{"formula": "YLa3O6", "sg": "R-3, no. 148", "xc": "derived from first-order quasi-harmonic phonons in HSE06 (with r2SCAN's k-mesh correction)", "mismatch between 17 × 10⁻⁶/K and the mean linear thermal expansion at 300 K by HSE06 [10⁻⁶/K]": 9.37}
{"formula": "MgZnO2", "sg": "P3m1", "xc": "derived from first-order quasi-harmonic phonons in HSE06 (with r2SCAN's k-mesh correction)", "mismatch between 17 × 10⁻⁶/K and the mean linear thermal expansion at 300 K by HSE06 [10⁻⁶/K]": 12.23}
{"formula": "C-type La2O3", "xc": "derived from first-order quasi-harmonic phonons in HSE06 (with r2SCAN's k-mesh correction)", "mismatch between 17 × 10⁻⁶/K and the mean linear thermal expansion at 300 K by HSE06 [10⁻⁶/K]": 9.08}
{"formula": "ScLa3O6", "sg": "R-3, no. 148", "xc": "derived from first-order quasi-harmonic phonons in HSE06 (with r2SCAN's k-mesh correction)", "mismatch between 17 × 10⁻⁶/K and the mean linear thermal expansion at 300 K by HSE06 [10⁻⁶/K]": 9.15}